{"compound": "GaP", "system": "V_P, charge -2, spin 1/2, about C2 symmetry, nucleus: P with 4 Ga at 2.36 to 2.58 Å, 4.01 Å from the atom with the most spin, mean of 2 alike", "method": "HSE06", "remark": "this charge is never the stable one; rough, as it's sensitive to the k-mesh; the isotropic part lacks core polarization", "A_iso(³¹P) [MHz]": 75.0, "³¹P anisotropic hyperfine coupling constant b (A∥ = a + 2b) [MHz]": 3.91}
{"compound": "α-quartz SiO2", "space_group": "P3221", "system": "F on O's site next to P on Si's site, charge +1, spin 1/2, about C1 symmetry, nucleus: P with 3 O at 1.53 to 1.55 Å, part of the defect and with the most spin", "method": "HSE06", "remark": "this charge is never the stable one; the isotropic part lacks core polarization", "A_iso(³¹P) [MHz]": 2896, "³¹P anisotropic hyperfine coupling constant b (A∥ = a + 2b) [MHz]": 184}
{"compound": "4H-SiC", "space_group": "P63mc", "system": "P on Si's site next to a vacancy of C, 4H polytype, charge 0, spin 1/2, on the quasi-cubic site of C and the quasi-cubic site of Si, about Cs symmetry, nucleus: P with 3 C at 1.85 to 1.86 Å, part of the defect, 3.13 Å from the atom with the most spin", "method": "PBEsol on HSE06 geometries", "remark": "the isotropic part lacks core polarization; in a test radical the isotropic part was over 25% off the all-electron value", "A_iso(³¹P) [MHz]": -14.9, "³¹P anisotropic hyperfine coupling constant b (A∥ = a + 2b) [MHz]": -2.39}
{"compound": "β-Si3N4", "system": "P_Si-C_N complex, charge -1, spin 1/2, on the N site with 3 Si at a mean 1.74 Å, about Cs symmetry, nucleus: P with 1 C at 1.71 Å and 3 N at 1.73 to 1.82 Å, part of the defect and with the most spin", "method": "PBEsol on HSE06 geometries", "remark": "this charge is never the stable one; the isotropic part lacks core polarization; in a test radical the isotropic part was over 25% off the all-electron value", "A_iso(³¹P) [MHz]": 2671, "³¹P anisotropic hyperfine coupling constant b (A∥ = a + 2b) [MHz]": 91.6}
{"compound": "InP", "system": "P_i, charge +2, spin 1/2, about C3v symmetry, nucleus: P with 4 In at 2.56 to 2.57 Å, 3.19 Å from the atom with the most spin", "method": "PBEsol on HSE06 geometries", "remark": "this charge is never the stable one; the isotropic part lacks core polarization; in a test radical the isotropic part was over 25% off the all-electron value", "A_iso(³¹P) [MHz]": 80.9, "³¹P anisotropic hyperfine coupling constant b (A∥ = a + 2b) [MHz]": 3.52}